Simulation summary

- wurtzite Al0.75Sc0.25N with B on 2.08% of the cation sites, stress-free, one quasi-random Al35Sc12BN48 cell, single domain: r²SCAN+rVV10 (remark: not checked against measurements) elastic constant C11 333 GPa, elastic constant C12 152 GPa, elastic constant C13 131 GPa, elastic constant C33 248 GPa, elastic constant C44 108 GPa
- polar o-phase (Pca21) Hf0.5Zr0.5O2 containing uncompensated O vacancies at a site concentration of 3.12%, (001) film at +2% biaxial strain, one quasi-random Hf16Zr16O62 cell, single domain, axis 1 the long one and 3 along the polarization as counted from fluorite: r2SCAN (remark: not checked against measurements) elastic constant C11 248 GPa, elastic constant C22 355 GPa, elastic constant C33 323 GPa, elastic constant C23 101 GPa, elastic constant C13 63 GPa, elastic constant C12 76 GPa
- Ti,C-codoped wurtzite Al0.67Sc0.33N with 2.08% of the cation sites occupied by Ti and 2.08% of the anion sites by C, stress-free, one quasi-random Al31Sc16TiCN47 cell, single domain: HSE06 (remark: not checked against measurements) elastic constant C11 314 GPa, elastic constant C12 151 GPa, elastic constant C13 134 GPa, elastic constant C33 201 GPa, elastic constant C44 107 GPa
- polar orthorhombic (Pca21) ZrO2 with Sc on 6.25% of the cation sites and F on 3.12% of the anion sites, stress-free, one quasi-random Zr30Sc2O62F2 cell, single domain, axis 1 the long one and 3 along the polarization as counted from fluorite: HSE06 (remark: not checked against measurements) elastic constant C11 344 GPa, elastic constant C22 394 GPa, elastic constant C33 391 GPa, elastic constant C23 128 GPa, elastic constant C13 96 GPa, elastic constant C12 130 GPa
- Nd-substituted wurtzite GaN (4.17% cation-site substitution), stress-free, one quasi-random Ga46Nd2N48 cell, single domain: r²SCAN+rVV10 (remark: not checked against measurements) elastic constant C11 337 GPa, elastic constant C12 134 GPa, elastic constant C13 103 GPa, elastic constant C33 369 GPa, elastic constant C44 88 GPa
- polar orthorhombic (Pca21) HfO2 with B on 6.25% of the cation sites and compensating vacancies on 1.56% of the O sites, stress-free, one quasi-random Hf30B2O63 cell, single domain, axis 1 the long one and 3 along the polarization as counted from fluorite: LDA (remark: not checked against measurements) elastic constant C11 378 GPa, elastic constant C22 380 GPa, elastic constant C33 388 GPa, elastic constant C23 134 GPa, elastic constant C13 131 GPa, elastic constant C12 147 GPa
- polar orthorhombic (Pca21) ZrO2 with Ga on 6.25% of the cation sites and compensating vacancies on 1.56% of the O sites, (001) film at -1% biaxial strain, one quasi-random Zr30Ga2O63 cell, single domain, axis 1 the long one and 3 along the polarization as counted from fluorite: r2SCAN (remark: not checked against measurements) elastic constant C11 342 GPa, elastic constant C22 388 GPa, elastic constant C33 402 GPa, elastic constant C23 138 GPa, elastic constant C13 104 GPa, elastic constant C12 147 GPa
- Mg and Ti co-doped wurtzite AlN (8.33% and 8.33% of cation sites, respectively), (0001) film at 0% biaxial strain, one quasi-random Al40Mg4Ti4N48 cell, single domain: r2SCAN (remark: not checked against measurements) elastic constant C11 367 GPa, elastic constant C12 139 GPa, elastic constant C13 113 GPa, elastic constant C33 312 GPa, elastic constant C44 113 GPa
- polar orthorhombic (Pca21) ZrO2 with Mg on 3.12% of the cation sites and compensating vacancies on 1.56% of the O sites, (001) film at +2% biaxial strain, one quasi-random Zr31MgO63 cell, single domain, axis 1 the long one and 3 along the polarization as counted from fluorite: r²SCAN+rVV10 (remark: not checked against measurements) elastic constant C11 244 GPa, elastic constant C22 349 GPa, elastic constant C33 343 GPa, elastic constant C23 106 GPa, elastic constant C13 70 GPa, elastic constant C12 71 GPa
- Be and Ge co-doped wurtzite AlN (12.5% and 12.5% of cation sites, respectively), stress-free, one quasi-random Al36Be6Ge6N48 cell, single domain: LDA (remark: not checked against measurements) elastic constant C11 390 GPa, elastic constant C12 136 GPa, elastic constant C13 107 GPa, elastic constant C33 370 GPa, elastic constant C44 113 GPa
- polar orthorhombic (Pca21) HfO2 with Sr on 3.12% of the cation sites and compensating vacancies on 1.56% of the O sites, (001) film at 0% biaxial strain, one quasi-random Hf31SrO63 cell, single domain, axis 1 the long one and 3 along the polarization as counted from fluorite: PBEsol (remark: not checked against measurements) elastic constant C11 372 GPa, elastic constant C22 373 GPa, elastic constant C33 371 GPa, elastic constant C23 124 GPa, elastic constant C13 115 GPa, elastic constant C12 145 GPa
- polar orthorhombic (Pca21) ZrO2 with Be on 3.12% of the cation sites and compensating vacancies on 1.56% of the O sites, (111) film at +2% biaxial strain, one quasi-random Zr31BeO63 cell, single domain, axis 1 the long one and 3 along the polarization as counted from fluorite: r2SCAN (remark: not checked against measurements; the polar phase is strongly distorted) elastic constant C11 245 GPa, elastic constant C22 347 GPa, elastic constant C33 354 GPa, elastic constant C23 106 GPa, elastic constant C13 67 GPa, elastic constant C12 84 GPa
- polar orthorhombic (Pca21) HfO2 with La on 12.5% of the cation sites and compensating vacancies on 3.12% of the O sites, (111) film at 0% biaxial strain, one quasi-random Hf28La4O62 cell, single domain, axis 1 the long one and 3 along the polarization as counted from fluorite: PBEsol (remark: not checked against measurements) elastic constant C11 305 GPa, elastic constant C22 353 GPa, elastic constant C33 359 GPa, elastic constant C23 131 GPa, elastic constant C13 121 GPa, elastic constant C12 122 GPa
- polar orthorhombic (Pca21) ZrO2, (111) film at +1% biaxial strain, single domain, axis 1 the long one and 3 along the polarization as counted from fluorite: PBEsol (remark: not checked against measurements) elastic constant C11 337 GPa, elastic constant C22 369 GPa, elastic constant C33 361 GPa, elastic constant C23 120 GPa, elastic constant C13 100 GPa, elastic constant C12 129 GPa
- wurtzite-type AlN containing Hf at 6.25% of cation sites and charge-balancing cation vacancies at 2.08% of cation sites, (0001) film at 0% biaxial strain, one quasi-random Al44Hf3N48 cell, single domain: r²SCAN+rVV10 (remark: not checked against measurements) elastic constant C11 370 GPa, elastic constant C12 140 GPa, elastic constant C13 110 GPa, elastic constant C33 327 GPa, elastic constant C44 111 GPa
- polar o-HfO2 with 6.25% of the cations replaced by Si, (111) film at 0% biaxial strain, one quasi-random Hf30Si2O64 cell, single domain, axis 1 the long one and 3 along the polarization as counted from fluorite: LDA (remark: not checked against measurements) elastic constant C11 348 GPa, elastic constant C22 392 GPa, elastic constant C33 394 GPa, elastic constant C23 144 GPa, elastic constant C13 113 GPa, elastic constant C12 142 GPa
- polar orthorhombic (Pca21) HfO2, (001) film at -1% biaxial strain, single domain, axis 1 the long one and 3 along the polarization as counted from fluorite: LDA (remark: not checked against measurements) elastic constant C11 467 GPa, elastic constant C22 426 GPa, elastic constant C33 423 GPa, elastic constant C23 151 GPa, elastic constant C13 150 GPa, elastic constant C12 199 GPa
- Mg and Hf co-doped wurtzite AlN (16.7% and 16.7% of cation sites, respectively), (0001) film at -1% biaxial strain, one quasi-random Al32Mg8Hf8N48 cell, single domain: r²SCAN+rVV10 (remark: not checked against measurements) elastic constant C11 323 GPa, elastic constant C12 148 GPa, elastic constant C13 123 GPa, elastic constant C33 258 GPa, elastic constant C44 94 GPa
- Ca and Hf co-doped wurtzite Al0.67Sc0.33N (8.33% and 8.33% of cation sites, respectively), stress-free, one quasi-random Al24Sc16Hf4Ca4N48 cell, single domain: PBEsol (remark: not checked against measurements) elastic constant C11 256 GPa, elastic constant C12 154 GPa, elastic constant C13 132 GPa, elastic constant C33 118 GPa, elastic constant C44 100 GPa
- B-substituted wurtzite Al0.67Sc0.33N (16.7% cation-site substitution), (0001) film at -3% biaxial strain, one quasi-random Al24Sc16B8N48 cell, single domain: LDA (remark: not checked against measurements) elastic constant C11 290 GPa, elastic constant C12 169 GPa, elastic constant C13 142 GPa, elastic constant C33 257 GPa, elastic constant C44 73 GPa
- polar orthorhombic (Pca21) Hf0.5Zr0.5O2 with Nb on 12.5% of the cation sites and compensating vacancies on 3.12% of the cation sites, stress-free, one quasi-random Zr14Hf13Nb4O64 cell, single domain, axis 1 the long one and 3 along the polarization as counted from fluorite: HSE06 (remark: not checked against measurements) elastic constant C11 253 GPa, elastic constant C22 356 GPa, elastic constant C33 357 GPa, elastic constant C23 106 GPa, elastic constant C13 57 GPa, elastic constant C12 87 GPa
- wurtzite AlN with Mg on 16.7% of the cation sites and Ta on 8.33% of the cation sites, (0001) film at 0% biaxial strain, one quasi-random Al36Mg8Ta4N48 cell, single domain: r2SCAN (remark: not checked against measurements) elastic constant C11 339 GPa, elastic constant C12 131 GPa, elastic constant C13 110 GPa, elastic constant C33 285 GPa, elastic constant C44 105 GPa
- polar orthorhombic (Pca21) Hf0.5Zr0.5O2 with Mg on 3.12% of the cation sites and compensating vacancies on 1.56% of the O sites, (001) film at -2% biaxial strain, one quasi-random Zr16Hf15MgO63 cell, single domain, axis 1 the long one and 3 along the polarization as counted from fluorite: LDA (remark: not checked against measurements) elastic constant C11 445 GPa, elastic constant C22 403 GPa, elastic constant C33 426 GPa, elastic constant C23 158 GPa, elastic constant C13 153 GPa, elastic constant C12 211 GPa
- Be and Zr co-doped wurtzite GaN (8.33% and 8.33% of cation sites, respectively), stress-free, one quasi-random Ga40Be4Zr4N48 cell, single domain: PBEsol (remark: not checked against measurements) elastic constant C11 315 GPa, elastic constant C12 127 GPa, elastic constant C13 104 GPa, elastic constant C33 328 GPa, elastic constant C44 81 GPa